Simulation summary

Formula & Symmetry & Case & Functional & ΔE vs. competing-phase mixture (PBEsol) [meV per atom] \\
\hline
TiNi6Zn & P4/mmm & compare: mixture & PBEsol against the same mixture relaxed again & -1 \\
filled Re3B-type V3PN & - & compare: mixture & PBEsol against the same mixture relaxed again & 3 \\
ZrTa2B4 & Immm & compare: mixture & PBEsol against the same mixture relaxed again & 21 \\
Hf4PdC3 & R-3m & compare: mixture & PBEsol against the same mixture relaxed again & 58 \\
Co5Ni3Al18 & Cm & compare: mixture & PBEsol against the same mixture relaxed again & 2 \\
CuGe2As3 & Cc & compare: mixture & PBEsol against the same mixture relaxed again & 6 \\
Nb2RuB2 & P4/mnc & compare: mixture & PBEsol against the same mixture relaxed again & 31 \\
KLiSO4 & Pna21 & compare: mixture & PBEsol against the same mixture relaxed again & -5 \\